At the DFT (PBEsol) level, the (010) surface plane of Al2Fe3 (Fdd2) (6.1 Å thick film) (remark: doubtful: the cells may differ in a second way, such as a distortion that only some of them made, so their differences needn't come from the stated change) shows an electronic DOS in a window of about ±0.2 eV centered on the Fermi energy of 0.923 states/eV per atom, a spin polarisation near the Fermi level of -23.70 % and a largest atomic spin magnetic moment of 2.143 μB.

According to AM05, Ag2Ba8AsP (C2/m) (remark: doubtful: it includes the strain energy of another functional's geometry) has a ΔH_f of -0.4 eV atom⁻¹.

According to r2SCAN+D4, TlFrCl3 (Fm-3m) has an average volume per atom of 35 Å^3/atom.

According to HSE06 hybrid DFT, the (100) surface plane of Y3GeTe2 (Immm) (4.2 Å thick film) has a calculated band gap of 0.0 eV.

At the r2SCAN meta-GGA level, Ru6RhAl7 (P4/mmm) shows a unit cell dimension a of 2.980 Å and a unit cell dimension c of 20.89 Å.

According to DFT (PBEsol), the (100) surface plane of Zn2IrY8 (C2/m) (8.4 Å thick film) has a surface energy σ of 1.3 J m⁻².

According to HSE06 hybrid DFT, Co2Ir3W (C2/m) has a calculated band gap of 0.0 eV.

According to BEEF-vdW, the (100) surface plane of MgBa2P2 (Cmc21) (8.9 Å thick film) has a calculated band gap of 0.6 eV.

According to HSE06 hybrid DFT, Li substituting for Mg in Ca4MgAu (F-43m) (1 in 4) has an electronic DOS in a window of about ±0.4 eV centered on the Fermi energy of 0.710 states/eV per atom.

At the r2SCAN meta-GGA level, a neutral gallium-site vacancy (site 2 of 6) in AlGa6InN8 (P3m1) (48-site supercell) shows a total magnetic moment per cell of 3 μB and a largest atomic spin magnetic moment of 0.593 μB.

According to r2SCAN meta-GGA, a neutral fluorine interstitial defect in Ga4CaSrO8 (Imm2) (28-site supercell) has a total magnetic moment per cell of 1 μB and a largest atomic spin magnetic moment of 0.696 μB.

At the r2SCAN meta-GGA level, a chlorine atom occupying a silicon lattice site (site 1 of 3) in orthorhombic BaSi2 (x_Cl = 3.12%) shows a total magnetic moment per cell of 1 μB and a largest atomic spin magnetic moment of 0.124 μB.

According to SevenNet-0 (machine-learned potential), a neutral carbon interstitial defect in ZnSrSi (P63/mmc) (24-atom cell, μ_i = μ_i(pure element)) has a formation energy E_f of 2.1 eV.

At the sX-LDA level, BiCaO2Cl (P21/m) shows a calculated band gap of 4.4 eV.

At the mBEEF level, a gallium atom occupying an indium lattice site in InAgZr2 (I4/mmm) (on 1 of 8 sublattice sites) shows an electronic DOS in a window of about ±0.4 eV centered on the Fermi energy of 0.914 states/eV per atom.

According to r2SCAN+SOC, the (10-10) surface of ZrAuIn (P-62m) (12.4 Å film) has an electronic DOS in a window of about ±0.2 eV centered on the Fermi energy of 0.717 states/eV per atom.